First-principles data

When tetragonal (P42/nmc) ZrO2 with Ce on 6.25% of the cation sites (clamped to the polar phase's (001) plane at -1% biaxial strain, in its own lowest orientation, one quasi-random Zr30Ce2O64 cell) is calculated with HSE06 on r2SCAN+rVV10 geometries (remark: not checked against measurements), the E_HOMO − E_HOMO(polar Pca2_1 film), anion-aligned is -0.22 eV and the conduction band minimum relative to that of the polar Pca21 film (aligned at the anions) is 0.07 eV.
When Ga-doped polar orthorhombic Hf0.5Zr0.5O2 (Pca2₁) with Ga on 6.25% of cation sites and charge-compensating vacancies on 1.56% of O sites (lattice-matched to the polar phase's (001) plane under +1% biaxial strain, own minimum-energy orientation, cation disorder from a single Hf15Zr15Ga2O63 SQS) is calculated with HSE06 on r2SCAN+rVV10 geometries (remark: not checked against measurements), the E_HOMO − E_HOMO(polar Pca2_1 film), anion-aligned is -0.01 eV and the conduction band minimum relative to that of the polar Pca21 film (aligned at the anions) is 0.02 eV.
We ran HSE06 on r2SCAN+rVV10 geometries on tetragonal (P42/nmc) HfO2:Mg with Mg at a cation-site fraction of 3.12% and compensating V_O at an O-site fraction of 1.56% (lattice-matched to the polar phase's (111) plane under +1% biaxial strain, own minimum-energy orientation, cation disorder from a single Hf31MgO63 SQS) (remark: not checked against measurements; the tetragonal cell is distorted, and is tetragonal only on average) and found that its E_HOMO − E_HOMO(polar Pca2_1 film), anion-aligned is -0.05 eV and its conduction band minimum relative to that of the polar Pca21 film (aligned at the anions) is 0.53 eV.
When tetragonal (P42/nmc) ZrO2 with Y on 6.25% of the cation sites and compensating vacancies on 1.56% of the O sites (clamped to the polar phase's (111) plane at +1% biaxial strain, in its own lowest orientation, one quasi-random Zr30Y2O63 cell) is calculated with HSE06 on r2SCAN+rVV10 geometries (remark: not checked against measurements), the E_HOMO − E_HOMO(polar Pca2_1 film), anion-aligned is -0.14 eV and the conduction band minimum relative to that of the polar Pca21 film (aligned at the anions) is 0.64 eV.
When tetragonal (P42/nmc) Hf0.5Zr0.5O2 doped with 6.25 at.% Si (cation basis) (lattice-matched to the polar phase's (001) plane under -3% biaxial strain, own minimum-energy orientation, cation disorder from a single Hf15Zr15Si2O64 SQS) is calculated with HSE06 on r2SCAN+rVV10 geometries (remark: not checked against measurements; the tetragonal cell is distorted, and is tetragonal only on average), the E_HOMO − E_HOMO(polar Pca2_1 film), anion-aligned is -0.16 eV and the conduction band minimum relative to that of the polar Pca21 film (aligned at the anions) is 0.02 eV.
When tetragonal (P42/nmc) HfO2 doped with 6.25 at.% Ce (cation basis) (lattice-matched to the polar phase's (111) plane under -2% biaxial strain, own minimum-energy orientation, cation disorder from a single Hf30Ce2O64 SQS) is calculated with HSE06 on r2SCAN+rVV10 geometries (remark: not checked against measurements; the tetragonal cell is distorted, and is tetragonal only on average), the E_HOMO − E_HOMO(polar Pca2_1 film), anion-aligned is -0.13 eV and the conduction band minimum relative to that of the polar Pca21 film (aligned at the anions) is -0.25 eV.
When HfO2 in the antipolar Pbca structure with a cation-site Ti doping level of 6.25% (lattice-matched to the polar phase's (001) plane under -1% biaxial strain, own minimum-energy orientation, cation disorder from a single Hf30Ti2O64 SQS) is calculated with HSE06 on r2SCAN+rVV10 geometries (remark: not checked against measurements), the E_HOMO − E_HOMO(polar Pca2_1 film), anion-aligned is -0.13 eV and the conduction band minimum relative to that of the polar Pca21 film (aligned at the anions) is -0.10 eV.
We ran HSE06 on r2SCAN+rVV10 geometries on Ca-doped polar orthorhombic Hf0.5Zr0.5O2 (Pca2₁) with Ca on 3.12% of cation sites and charge-compensating vacancies on 1.56% of O sites (lattice-matched to the polar phase's (001) plane under -2% biaxial strain, own minimum-energy orientation, cation disorder from a single Zr16Hf15CaO63 SQS) (remark: not checked against measurements) and found that its E_HOMO − E_HOMO(polar Pca2_1 film), anion-aligned is -0.05 eV and its conduction band minimum relative to that of the polar Pca21 film (aligned at the anions) is -0.06 eV.
We ran HSE06 on r2SCAN+rVV10 geometries on the nonpolar orthorhombic Pbcn polymorph of Hf0.5Zr0.5O2 at an Ce cation fraction of 6.25% (lattice-matched to the polar phase's (111) plane under +3% biaxial strain, own minimum-energy orientation, cation disorder from a single Hf15Zr15Ce2O64 SQS) (remark: not checked against measurements) and found that its E_HOMO − E_HOMO(polar Pca2_1 film), anion-aligned is -0.22 eV and its conduction band minimum relative to that of the polar Pca21 film (aligned at the anions) is -0.03 eV.
We ran HSE06 on r2SCAN+rVV10 geometries on antipolar o-ZrO2 (Pbca) with 3.12% Ba cation substitution compensated by 1.56% vacancies on the O sublattice (lattice-matched to the polar phase's (111) plane under -1% biaxial strain, own minimum-energy orientation, cation disorder from a single Zr31BaO63 SQS) (remark: not checked against measurements) and found that its E_HOMO − E_HOMO(polar Pca2_1 film), anion-aligned is -0.08 eV and its conduction band minimum relative to that of the polar Pca21 film (aligned at the anions) is -0.03 eV.
We ran HSE06 on r2SCAN+rVV10 geometries on Sr-doped polar orthorhombic ZrO2 (Pca2₁) with Sr on 3.12% of cation sites and charge-compensating vacancies on 1.56% of O sites (lattice-matched to the polar phase's (111) plane under -2% biaxial strain, own minimum-energy orientation, cation disorder from a single Zr31SrO63 SQS) (remark: not checked against measurements) and found that its E_HOMO − E_HOMO(polar Pca2_1 film), anion-aligned is 0.00 eV and its conduction band minimum relative to that of the polar Pca21 film (aligned at the anions) is 0.00 eV.
We ran HSE06 on r2SCAN+rVV10 geometries on monoclinic P21/c Hf0.5Zr0.5O2 with 3.12% cation-site Mg doping and 1.56% of O sites vacant for charge compensation (lattice-matched to the polar phase's (111) plane under -2% biaxial strain, own minimum-energy orientation, cation disorder from a single Zr16Hf15MgO63 SQS) (remark: not checked against measurements; the monoclinic phase is strongly distorted) and found that its E_HOMO − E_HOMO(polar Pca2_1 film), anion-aligned is -0.02 eV and its conduction band minimum relative to that of the polar Pca21 film (aligned at the anions) is 0.21 eV.